formula; case; method; remark; result
CH2CH(ads) → CH2C(ads) + H(ads) on Si-terminated PtSi(011) (axes b < a < c); -; optB88-vdW//rev-vdW-DF2; "not checked against measurements; the surface itself rearranges"; reaction energy with each species adsorbed separately 0.79 eV
MoSi2(110) surface step SiHF(a) → SiF(a) + H(a) (tetragonal phase, Mo/Si-terminated); -; rev-vdW-DF2; not checked against measurements; reaction energy with each species adsorbed separately 0.12 eV
reaction Zn(C2H5)(hfac)* → Zn(hfac)* + C2H5* on Ir(111); hfac: hexafluoroacetylacetonate; r²SCAN+rVV10//rev-vdW-DF2; this method puts whole depositions too far uphill; reaction energy with each species adsorbed separately -0.21 eV
the reaction Ta(C2H4)Cl4* → TaCl4* + C2H4* on Al-terminated Al3Ta(110); -; r²SCAN+rVV10//rev-vdW-DF2; "this method puts whole depositions too far uphill; the program warned about an electronic state"; reaction energy with each species adsorbed separately -0.29 eV
amorphous SiOCN with 11 at.% H (Si40O40N18C10H14 model); reaction Si-O + HF → Si-F + H-O of one molecule with one Si-O bond, mean over 3 typical bonds; r²SCAN on r²SCAN+rVV10 geometries; "the same calculation in r2SCAN+rVV10 missed its lab check on reaction energies; the glass is a bond-switching model; at some sites the attacked bond doesn't fully break"; overall reaction energy from the free gas molecule and guest-free glass to the product (negative if downhill) 0.61 eV
elementary step SiBrCl2* + * → SiBrCl* + Cl* on TaSi2(10-12) with Si termination; -; r²SCAN+rVV10//rev-vdW-DF2; not checked against measurements; reaction energy with each species adsorbed separately -0.33 eV
methyl-terminated amorphous SiO2 with residual OH (2.8 Si-CH3 and 1.4 OH per nm²), a model of SiOCH; "reaction EtOH → OEt* + H* (by O-H scission, opening one of the surface's Si-O bonds; EtOH = ethanol), 1.45 nm² cell"; rev-vdW-DF2//r²SCAN+rVV10; "not checked against measurements; one patch of a glass that a learned potential made; the slab may have a lower form"; reaction energy to the adsorbed products, relative to the separated reactants -0.62 eV
CHOH(ads) → COH(ads) + H(ads) on the W(110) surface; -; r²SCAN+rVV10//rev-vdW-DF2; not checked against measurements; reaction energy with each species adsorbed separately -1.01 eV
Rh(111) with 1.0 O per nm² on its terrace; etch step *Rh + *O → RhO(g) (the Rh is an adatom, and takes O from the terrace), 0.99 nm² cell; r²SCAN+rVV10; "not checked against measurements; its electronic state is in doubt; r2SCAN+rVV10's magnetism here may be an artefact; the open-shell product is less sure"; "reaction energy including product desorption 4.58 eV; E_des(product) 4.38 eV"
clean Ge(001)-(2×1); "reaction Sn (second layer) + Ge (top layer) → Sn (top layer) + Ge (second layer) (direct exchange between the top two layers; the two bonded atoms swap places directly, with no adatom or vacancy to help), 2.56 nm² cell"; HSE06-D3(BJ)//r²SCAN+rVV10; "not checked against measurements; a bare dimer is flat rather than buckled in some state"; "ΔrE -0.18 eV; reaction energy to the product, at the best site found -0.27 eV"
reaction SiHCl* → SiCl* + H* on Si-terminated ZrSi2(021) (axes c < a < b); -; optB88-vdW//rev-vdW-DF2; not checked against measurements; reaction energy with each species adsorbed separately -0.53 eV
CH3NC(CH2)NCH2(ads) → CH3NCCH2(ads) + CH2N(ads) on NiSi2(111) with Si termination; -; RPBE//rev-vdW-DF2; not checked against measurements; reaction energy with each species adsorbed separately 0.18 eV
reaction Ni(EtCp)* + H* → Ni* + EtCpH* on Ni-terminated δ-Ni2Si(100) (axes b < a < c); EtCpH: 1-ethylcyclopentadiene; optB88-vdW//rev-vdW-DF2; this method puts whole depositions too far uphill; reaction energy with each species adsorbed separately -0.07 eV
otherwise clean AlN(10-10); reaction H* + H* → H2(g) (recombinative desorption) at two top atoms that surface each other across a trough (Al-H and N-H), 1.23 nm² cell; r²SCAN+rVV10; not checked against measurements; "ΔE_rxn (separated products) 1.38 eV; reaction energy with products still adsorbed 1.10 eV; energy required to desorb the gaseous product 0.28 eV"
reaction Cu(CH3)* → Cu* + CH3* on Al-terminated θ-CuAl2(001); -; rev-vdW-DF2; "this method puts whole depositions too far uphill; the surface itself rearranges"; reaction energy with each species adsorbed separately -0.13 eV
amorphous Si3N4 with 4.3 NH2 and 4.3 NH per nm², carrying the product of N-H* + Ru(EtCp)(dmpd) → N-Ru(EtCp)* + Hdmpd; reaction Ru(EtCp)* + H2 → RuH(EtCp)* + H* (with that H on an atom that held the fragment), 1.16 nm² cell; optB88-vdW//r²SCAN+rVV10; "not checked against measurements; its edge-sharing tetrahedra may be unusually reactive; one patch of a glass that a learned potential made; the precursor's own reaction is doubtful; the reference surface relaxed to a lower form; the slab has a lower form"; reaction energy to the adsorbed products, relative to the separated reactants -0.18 eV
dissociation of adsorbed SiClI into adsorbed SiCl and adsorbed I on the Si-terminated (021) surface of C49-TiSi2 (indexed with a < c < b); -; optB88-vdW//rev-vdW-DF2; not checked against measurements; reaction energy with each species adsorbed separately -0.73 eV
CH2NC(ads) → CHNC(ads) + H(ads) on the Co(0001) surface; -; r²SCAN+rVV10//rev-vdW-DF2; not checked against measurements; reaction energy with each species adsorbed separately -0.02 eV
hydrogenated a-SiC containing 42 atom % H (Si40C44H60 supercell); reaction Si-C + H2 → Si-H + H-C of one molecule with one Si-C bond, at one 1.94 Å bond picked for a low transition state, with the attacked Si bonded to 3 C and 1 Si, and the leaving C to 1 H and 3 Si at angles of 105°, 111° and 112° to the bond; rev-vdW-DF2 on r²SCAN+rVV10 geometries; "the same calculation in r2SCAN+rVV10 missed its lab check on reaction energies; the glass is a bond-switching model"; overall reaction energy from the free gas molecule and guest-free glass to the product (negative if downhill) 0.02 eV
TiO2 (rutile, P4₂/mnm, clean (110) surface); "etch step *OH + *OH → *O + H2O(g) (H2O forming from OH and a neighbouring OH; once the site has reacted with 2 HF), 1.15 nm² cell"; HSE06-D3(BJ)//r²SCAN+rVV10; "not checked against measurements; other bonds change too; sensitive to the slab's thickness; the initial surface may have a lower form"; energy change of the step to separated products, at the best site found 1.20 eV
bare TiN(100); "reaction MoF6 → MoF6* (between the inhibitors) at a full inhibitor layer of butanal (bound by butanal → C4H7O* + ½ H2; 5.6 per nm²), less one molecule per cell,, 1.78 nm² cell"; optB88-vdW//r²SCAN+rVV10; not checked against measurements; reaction energy to the adsorbed products, relative to the separated reactants -3.16 eV
H-terminated Si0.5Ge0.5(100)-(2×1) (one H per dimer atom); reaction Si-H* + SiH3Me → Si-SiH2Me* + H2 (SiH3Me = methylsilane), 1.22 nm² cell; ωB97M-V//r²SCAN+rVV10; "not checked against measurements; one random arrangement of the alloy; other bonds change too"; "reaction energy to the adsorbed products, relative to the separated reactants -0.20 eV; reaction energy between isolated reactants and isolated products -0.14 eV; energy of desorption of the volatile product 0.06 eV"
fluorine-doped silicate glass (SiOF) with 7 at% F (Si36F8O68 supercell); reaction Si-O + NH3 → Si-NH2 + H-O of one molecule with one Si-O bond, at one 1.62 Å bond picked as typical, with the attacked Si bonded to 4 O, and the leaving O to 2 Si at an angle of 141° to the bond; rev-vdW-DF2 on r²SCAN+rVV10 geometries; "the same calculation in r2SCAN+rVV10 missed its lab check on reaction energies; the glass is a bond-switching model"; overall reaction energy from the free gas molecule and guest-free glass to the product (negative if downhill) 0.81 eV
decomposition step of surface-bound cyclic C(CC)CHCHCCHCH to cyclic C(CC)CCHCCHCH plus adsorbed H on Ru(10-11); -; RPBE//rev-vdW-DF2; not checked against measurements; reaction energy with each species adsorbed separately 0.16 eV
step Al(CH3)(ad) + H(ad) → Al(ad) + CH4(ad) on the Al termination of RuAl(100); -; optB88-vdW//rev-vdW-DF2; this method puts whole depositions too far uphill; reaction energy with each species adsorbed separately -0.21 eV
the reaction CHNC* → CH* + CN* on Ni(111); -; optB88-vdW//rev-vdW-DF2; not checked against measurements; reaction energy with each species adsorbed separately -0.71 eV
Si(001)-(2×1):H; "reaction C (second layer) + Si (top layer) → C (top layer) + Si (second layer) (direct exchange between the top two layers; the two bonded atoms swap places directly, with no adatom or vacancy to help), 2.36 nm² cell"; RPBE//r²SCAN+rVV10; not checked against measurements; ΔrE -0.46 eV
dissociation of CH3OH* into CH2OH* and H* on N-terminated ε-TaN(10-11); -; rev-vdW-DF2; not checked against measurements; reaction energy with each species adsorbed separately -0.66 eV
organosilicate glass (SiCOH) with two methyl groups to three Si (modelled as Si27C18O45H54); reaction Si-CH3 + CH3OH → Si-OCH3 + CH4 of one molecule with one Si-CH3 bond, at one 1.83 Å bond picked as typical, with the attacked Si bonded to 3 O and 1 C, and the leaving C to 3 H and 1 Si at angles of 109°, 111° and 112° to the bond; r²SCAN on r²SCAN+rVV10 geometries; "the same calculation in r2SCAN+rVV10 missed its lab check on reaction energies; the glass is a bond-switching model"; E_products − E_reactants (free molecule and empty glass as reactants, byproduct removed to the gas phase) -1.21 eV
disordered RuO2 layer on Ru(0001), with 3.8 OH per nm² (a model of ruthenium's native oxide); reaction O-H* + Hf(NMe2)4 → O-Hf(NMe2)3* + HNMe2 (Hf(NMe2)4 = tetrakis(dimethylamido)hafnium), 1.57 nm² cell; optB88-vdW//r²SCAN+rVV10; "not checked against measurements; its electronic state is in doubt; one patch of a glass that a learned potential made"; "reaction energy to the adsorbed products, relative to the separated reactants -3.43 eV; reaction energy between isolated reactants and isolated products -2.58 eV; energy of desorption of the volatile product 0.85 eV"
the reaction SiHF* → SiH* + F* on Ni/Si-terminated NiSi(111); -; optB88-vdW//rev-vdW-DF2; not checked against measurements; reaction energy with each species adsorbed separately -0.79 eV
clean Si(001)-(2×1); reaction P (adatom) + Si (top layer) → P (top layer) + Si (adatom) (an adatom's exchange into the top layer), 2.36 nm² cell; RPBE//r²SCAN+rVV10; "not checked against measurements; a bare dimer is flat rather than buckled in some state"; reaction energy to the product, at the best site found -0.31 eV